Simulation summary

[r2SCAN meta-GGA] Zn₃Pd₅ (Pbam, #55): Pd 4d PDOS at E_F (states/eV/Pd atom) = 0.20, Zn 3d PDOS at E_F (states/eV/Zn atom) = 0.008
[r2SCAN meta-GGA] Al₅FeY (P4/mmm, #123): Y 4d PDOS at E_F (states/eV/Y atom) = 0.33, Fe 3d PDOS at E_F (states/eV/Fe atom) = 0.63, Al 3p PDOS at E_F (states/eV/Al atom) = 0.16
[r2SCAN meta-GGA] In₅Rh₃Mg₂ (C2/c, #15): Rh 4d PDOS at E_F (states/eV/Rh atom) = 0.33, In 5s PDOS at E_F (states/eV/In atom) = 0.048, In 5p PDOS at E_F (states/eV/In atom) = 0.25
[r2SCAN meta-GGA] YZr2In (P4/mmm): Y 4d PDOS at E_F (states/eV/Y atom) = 0.73, Zr 4d PDOS at E_F (states/eV/Zr atom) = 1.16, In 5s PDOS at E_F (states/eV/In atom) = 0.005, In 5p PDOS at E_F (states/eV/In atom) = 0.14
[r2SCAN meta-GGA] Fe₁₇Ce₂C₃ (R3̄m, #166): Ce 5d PDOS at E_F (states/eV/Ce atom) = 0.43, Ce 4f PDOS at E_F (states/eV/Ce atom) = 1.60, Fe 3d PDOS at E_F (states/eV/Fe atom) = 0.40, C 2p PDOS at E_F (states/eV/C atom) = 0.47
[r²SCAN+rVV10] Hg2UF6 (P-31m): Hg 5d PDOS at E_F (states/eV/Hg atom) = 0.008, U 6d PDOS at E_F (states/eV/U atom) = 0.005, U 5f PDOS at E_F (states/eV/U atom) = 1.99, F 2p PDOS at E_F (states/eV/F atom) = 0.008
[r2SCAN meta-GGA] TiPtAuZn (F-43m): Ti 3d PDOS at E_F (states/eV/Ti atom) = 1.58, Pt 5d PDOS at E_F (states/eV/Pt atom) = 0.33, Au 5d PDOS at E_F (states/eV/Au atom) = 0.17, Zn 3d PDOS at E_F (states/eV/Zn atom) = 0.007
[r2SCAN meta-GGA] Zn₄Ni₁₅Ta (P4/mmm, #123): Ta 5d PDOS at E_F (states/eV/Ta atom) = 0.27, Ni 3d PDOS at E_F (states/eV/Ni atom) = 0.58, Zn 3d PDOS at E_F (states/eV/Zn atom) = 0.018